crystal  symmetry  case  method  result
Ba2Au3Ge  Pmm2  neutral point defect V_Au (next to 1 Au and 2 Ge), simulation box of 24 atoms  r2SCAN  average DOS within approximately ±0.4 eV of the Fermi level 0.535 states/eV per atom
LaPd4B  P6/mmm  -  HSE06  average DOS within approximately ±0.4 eV of the Fermi level 0.296 states/eV per atom
LaSnSe  P4/nmm  neutral point defect Se_Sn, simulation box of 24 atoms  HSE06  average DOS within approximately ±0.4 eV of the Fermi level 0.361 states/eV per atom
half-Heusler DyPtSb  -  -  r2SCAN  average DOS within approximately ±0.4 eV of the Fermi level 1.444 states/eV per atom; near-EF spin polarization -92.05 %; largest atomic spin magnetic moment 4.765 μ_B
TaRh2  P63/mmc  neutral Rh vacancy (14-fold site), 36-atom cell  optPBE-vdW  average DOS within approximately ±0.4 eV of the Fermi level 0.691 states/eV per atom
Ti4MoRu3  P4/mmm  neutral point defect Ru_Ti (next to 4 Mo and 4 Ru), simulation box of 32 atoms  PBEsol  average DOS within approximately ±0.4 eV of the Fermi level 0.519 states/eV per atom
Sn3Te4  R-3m  point defect As_Sn (site 2 of 2), 1 out of 12  LDA  average DOS within approximately ±0.4 eV of the Fermi level 0.490 states/eV per atom
In3Al2As5  C2/m  -  LDA  average DOS within approximately ±0.4 eV of the Fermi level 0.473 states/eV per atom
Hf2TaIr  P4/mmm  neutral Ta-on-Ir antisite, 32-atom cell  HSE06  average DOS within approximately ±0.4 eV of the Fermi level 0.728 states/eV per atom
Mg4YAg  Pmma  point defect Ca_Mg (next to 2 Ag, 8 Mg and 2 Y), 1 out of 16  LDA  average DOS within approximately ±0.4 eV of the Fermi level 0.522 states/eV per atom
FeCo8S8  Fm-3m  neutral Co vacancy, 34-atom cell  PBEsol  average DOS within approximately ±0.4 eV of the Fermi level 0.467 states/eV per atom
δ-WN  P-6m2  B substituting for N, 12.5% B  PBEsol  average DOS within approximately ±0.4 eV of the Fermi level 0.435 states/eV per atom